{"compound": "precursor complex in the gas-phase ligand metathesis of NiCl2 with Si2H6 giving NiHCl and SiH3SiH2Cl", "system": "S = 1", "method": "ωB97X-D3(BJ)", "distance between the Si and Cl atoms that become bonded in the reaction [Å]": 3.24, "Mayer bond order of the Si–Cl bond formed in the reaction": 0.06}
{"compound": "precursor complex in the gas-phase ligand metathesis of ScCl3 with SiH2I2 giving ScCl2I and SiH2ClI", "system": "spin-zero state", "method": "ωB97X-D3(BJ)", "distance between the Si and Cl atoms that become bonded in the reaction [Å]": 3.39, "Mayer bond order of the Si–Cl bond formed in the reaction": 0.06}
{"compound": "gas-phase TS connecting the reactants WCl5 and Si(NH2)4 with the products W(NH2)Cl4 and SiCl(NH2)3", "system": "doublet path; second reactant: a molecular model of an amino group; surface modeled: silicon nitride", "method": "ωB97X-D3(BJ)", "remark": "another of the model's groups binds in the highest saddle, which may lie too low", "forming Si–Cl bond length [Å]": 2.44, "Si–Cl Mayer bond order (forming bond)": 0.59}
{"compound": "gaseous SiCl3(dmae)", "system": "name: trichloro(2-dimethylaminoethoxy)silane", "method": "ωB97X-D3(BJ)", "r(Si-Cl) (center to ligand) [Å]": 2.034, "r(Si-O) [Å]": 1.609, "r(Si-N) [Å]": 3.119, "θ_min(Cl–Si–Cl) [degrees]": 105, "maximum Cl-Si-Cl angle [degrees]": 110, "smallest chlorine–silicon–nitrogen angle [degrees]": 77}
{"compound": "insertion reaction SiCl4 + SiH2 → SiH2ClSiCl3 in the gas phase", "method": "ωB97X-D3(BJ)", "length of the reacting Si–Cl bond in the first reactant [Å]": 2.02, "Si-Cl Mayer BO (reacting bond, reactant 1)": 1.25, "Hirshfeld charge of Si in the first reactant [e]": 0.34}
{"compound": "second transition state in the aqueous cleavage of the Si-Cl bond of Si(OSiH3)2(OH)-Cl (a cluster model of SiO2 with leftover Cl) by acid hydrolysis with H3O⁺", "system": "3 further explicit waters, etchant at 1 mol/L, associative path; at this point: Si-Cl breaks and H transfer", "method": "B3LYP-D4/C-PCM", "Si–Cl(leaving group) distance [Å]": 2.609, "imaginary frequency (absolute value) [cm^-1]": 124}
{"compound": "gaseous SiCl2(AsH3)", "method": "PBE0-D3(BJ)", "Si-Cl bond length (central atom to ligand) [Å]": 2.132, "Si-As bond length (central atom to ligand) [Å]": 2.653, "central Si atomic charge from intrinsic atomic orbitals [e]": 0.42, "Bader charge of the central Si atom [e]": 1.39}
{"compound": "gas-phase addition reaction of WOF4 with SiH2Cl2 giving W(SiH2ClO)ClF4", "method": "ωB97X-D3(BJ)", "interatomic distance of the former Si–Cl bond in the product [Å]": 3.56, "MBO(Si···Cl) for the cleaved bond in the product": 0.00, "length of the newly formed W–Cl bond in the product [Å]": 2.29, "BO_Mayer(W–Cl) of the new bond in the product": 1.13, "length of the newly formed Si–O bond in the product [Å]": 1.66, "BO_Mayer(Si–O) of the new bond in the product": 0.97}
{"compound": "transition structure for formation of SnHCl3 and SiHCl3 via gas-phase ligand exchange of SnCl4 with SiH2Cl2", "system": "along the singlet reaction coordinate", "method": "ωB97X-D3(BJ)", "forming Si–Cl bond length [Å]": 2.30, "Si–Cl Mayer bond order (forming bond)": 0.69}
{"compound": "transition structure for formation of SiCl3CH2CH3 and Al(C2H5)2Cl via gas-phase ligand exchange of SiCl4 with Al(C2H5)3", "system": "along the singlet reaction coordinate", "method": "ωB97X-D3(BJ)", "length of the breaking Si–Cl bond [Å]": 2.14, "Mayer bond index of the breaking Si···Cl bond": 0.90, "length of the breaking Al–C bond [Å]": 2.05, "Mayer bond index of the breaking Al···C bond": 0.68, "forming Si–C bond length [Å]": 2.42, "Si–C Mayer bond order (forming bond)": 0.44}
{"compound": "precursor complex in the gas-phase ligand metathesis of ScCl3 with Si2H6 giving ScHCl2 and SiH3SiH2Cl", "system": "spin-zero state", "method": "ωB97X-D3(BJ)", "distance between the Si and Cl atoms that become bonded in the reaction [Å]": 3.55, "Mayer bond order of the Si–Cl bond formed in the reaction": 0.00}
{"compound": "transition state for the gas-phase silylation reaction IrCl3 + Si2H6 → Ir(SiH3)Cl2 + SiH3Cl", "system": "on the S = 1 surface", "method": "ωB97X-D3(BJ)", "forming Si–Cl bond length [Å]": 2.26, "Si–Cl Mayer bond order (forming bond)": 0.74}
{"compound": "transition state for the gas-phase silylation reaction CuCl + Si2H6 → Cu(SiH3) + SiH3Cl", "system": "along the singlet reaction coordinate", "method": "ωB97X-D3(BJ)", "forming Si–Cl bond length [Å]": 2.51, "Si–Cl Mayer bond order (forming bond)": 0.46}
{"compound": "transition state for the gas-phase silylation reaction SnCl4 + Si2H6 → Sn(SiH3)Cl3 + SiH3Cl", "system": "along the singlet reaction coordinate", "method": "ωB97X-D3(BJ)", "forming Si–Cl bond length [Å]": 2.46, "Si–Cl Mayer bond order (forming bond)": 0.53}
{"compound": "transition structure for formation of MoCl3I and SiH2ClI via gas-phase ligand exchange of MoCl4 with SiH2I2", "system": "on the S = 1 surface", "method": "ωB97X-D3(BJ)", "forming Si–Cl bond length [Å]": 2.30, "Si–Cl Mayer bond order (forming bond)": 0.70}
{"compound": "the second transition state in the aqueous cleavage of the Si-Cl bond of Si(OH)3-Cl by HF2⁻", "system": "3 further explicit waters, etchant at 1 mol/L, associative path; at this point: Si-Cl breaks", "method": "B3LYP-D4/C-PCM", "Si–Cl(leaving group) distance [Å]": 2.598, "imaginary frequency (absolute value) [cm^-1]": 95}
{"compound": "gaseous SiCl(NCO)⁺", "system": "doublet, cation of: chloro(isocyanato)silicon", "method": "ωB97X-D3(BJ)", "r(Si-Cl) [Å]": 1.963, "r(Si-N) [Å]": 1.630, "Cl-Si-N bond angle [degrees]": 119}
{"compound": "gaseous SiCl(NCO)⁻", "system": "doublet, anion of: chloro(isocyanato)silicon", "method": "ωB97X-D3(BJ)", "r(Si-Cl) [Å]": 2.214, "r(Si-N) [Å]": 1.814, "Cl-Si-N bond angle [degrees]": 96}
{"compound": "gaseous SiCl2(NH3)⁺", "system": "doublet, cation of: amminedichlorosilicon", "method": "ωB97X-D3(BJ)", "r(Si-Cl) (center to ligand) [Å]": 2.000, "r(Si-N) [Å]": 1.910, "Cl–Si–Cl angle [degrees]": 116, "Cl-Si-N bond angle [degrees]": 102}
{"compound": "silylation channel of the gas-phase SiHCl3 + Si2Cl6 reaction leading to SiHCl2SiCl3 + SiCl4", "method": "ωB97X-D3(BJ)", "length of the reacting Si–Cl bond in the first reactant [Å]": 2.03, "Si-Cl Mayer BO (reacting bond, reactant 1)": 1.22, "Hirshfeld charge of Si in the first reactant [e]": 0.35, "reactive silicon–silicon bond length in the second reactant [Å]": 2.31, "Mayer bond order (MBO) of the second reactant's reacting Si–Si bond": 0.90, "Hirshfeld charge of the reacting Si atom in the second reactant [e]": 0.24}
{"compound": "initial complex formed between SiHCl3 and (CH3)2NNH2 in the gas phase before protolytic cleavage to SiHCl2NHN(CH3)2 and HCl", "system": "spin-zero state", "method": "ωB97X-D3(BJ)", "d(Si–Cl) for the bond broken by the reaction [Å]": 2.06, "Mayer bond order (MBO) of the Si–Cl bond cleaved during the reaction": 1.08, "d(H–N) for the bond broken by the reaction [Å]": 1.01, "Mayer bond order (MBO) of the H–N bond cleaved during the reaction": 0.98, "distance between the Si and N atoms that become bonded in the reaction [Å]": 2.36, "Mayer bond order of the Si–N bond formed in the reaction": 0.34}
{"compound": "first transition state in the aqueous cleavage of the Si-Cl bond of Si(OSiH3)3-Cl (a cluster model of SiO2 with leftover Cl) by water (helped by HF)", "system": "3 further explicit waters, etchant at 1 mol/L, associative path; at this point: Si-O forms", "method": "B3LYP-D4/C-PCM", "Si–Cl(leaving group) distance [Å]": 2.160, "imaginary frequency (absolute value) [cm^-1]": 137, "forming Si–O bond distance [Å]": 2.329, "attack angle relative to the bond to the leaving group [degrees]": 178}
{"compound": "gas-phase ligand exchange between SiCl4 and SiH2I2 to form SiCl3I and SiH2ClI", "method": "ωB97X-D3(BJ)", "length of the reacting Si–Cl bond in the first reactant [Å]": 2.02, "Si-Cl Mayer BO (reacting bond, reactant 1)": 1.25, "Hirshfeld charge of Si in the first reactant [e]": 0.34, "length of the reacting Si–I bond in the second reactant [Å]": 2.41, "MBO of the reacting Si–I bond in reactant 2": 1.18, "charge on the silicon centre in the second reactant by Hirshfeld partitioning [e]": 0.24}
{"compound": "abstraction reaction SiH2Cl2 + CH3 → SiH2Cl + CH3Cl in the gas phase", "method": "ωB97X-D3(BJ)", "length of the reacting Si–Cl bond in the first reactant [Å]": 2.04, "Si-Cl Mayer BO (reacting bond, reactant 1)": 1.18, "Hirshfeld charge of Si in the first reactant [e]": 0.35}
{"compound": "second transition state in the aqueous cleavage of the Si-Cl bond of SiH(SiH3)2-Cl (a cluster model of silicon after a halogen's etch) by HF", "system": "3 further explicit waters, etchant at 1 mol/L, associative path; at this point: Si-Cl breaks and H transfer", "method": "B3LYP-D4/C-PCM", "Si–Cl(leaving group) distance [Å]": 2.853, "imaginary frequency (absolute value) [cm^-1]": 203}
{"compound": "aqueous SiCl2(OH)-Cl", "system": "before any attack on the bond shown by the dash", "method": "B3LYP-D4/C-PCM", "Si–Cl(leaving group) distance [Å]": 2.039}
{"compound": "the transition state of the gas-phase oxidative addition Ir(acac)(CO)2 + SiH2Cl2 → Ir(SiH2Cl)(acac)Cl(CO)2", "system": "singlet path; acac: acetylacetonate", "method": "ωB97X-D3(BJ)", "length of the breaking Si–Cl bond [Å]": 2.30, "Mayer bond index of the breaking Si···Cl bond": 0.76, "forming Ir–Si bond length [Å]": 2.43, "Ir–Si Mayer bond order (forming bond)": 0.72, "forming Ir–Cl bond length [Å]": 2.71, "Ir–Cl Mayer bond order (forming bond)": 0.25}
{"compound": "transition structure for formation of MoHCl3 and SiH3SiH2Cl via gas-phase ligand exchange of MoCl4 with Si2H6", "system": "on the S = 1 surface", "method": "ωB97X-D3(BJ)", "forming Si–Cl bond length [Å]": 2.50, "Si–Cl Mayer bond order (forming bond)": 0.45}
{"compound": "product complex (PC) for the silylation RhCl(PF3)2(g) + Si2H6(g) → Rh(SiH3)(PF3)2(g) + SiH3Cl(g)", "system": "spin-zero state", "method": "ωB97X-D3(BJ)", "distance between the Si and Cl atoms that become bonded in the reaction [Å]": 2.08, "Mayer bond order of the Si–Cl bond formed in the reaction": 1.08}
{"compound": "transition structure for formation of ReHCl4 and SiH3SiH2Cl via gas-phase ligand exchange of ReCl5 with Si2H6", "system": "on the S = 1 surface", "method": "ωB97X-D3(BJ)", "forming Si–Cl bond length [Å]": 2.41, "Si–Cl Mayer bond order (forming bond)": 0.56}